DFT results

r2SCAN meta-GGA gives tetragonal Sr2Au4Ga3Al (space group P-4m2, tetragonal) a mean Bader charge (Sr) of 1.44 e, a mean Bader charge (Au) of -1.35 e, a mean Bader charge (Ga) of 0.33 e and a mean Bader charge (Al) of 1.52 e.
r2SCAN meta-GGA predicts that VPdPt2 (space group P4/mmm) has a magnetisation of 0.26 T and a spin polarisation at Fermi level of 71 %.